{"formula": "amorphous Si3N4 with 4.3 NH2 and 4.3 NH per nm²", "case": "methoxo(methyl)bis(methylcyclopentadienyl)hafnium adsorbed on a full inhibitor layer of acetylacetone (enol) (bound by Hacac + NH2* → C5H7O2* + NH3; 3.4 per nm²), less one molecule per cell,, 1.16 nm² cell, gas at 10 Pa", "xc": "transition-state theory on rev-vdW-DF2//r2SCAN+rVV10", "remark": "not checked against measurements; one patch of a glass that a learned potential made; the slab has a lower form; with estimated vibrations", "log10 of the equilibrium fractional coverage by the intact molecule, ignoring reactions (250 °C)": -8.1}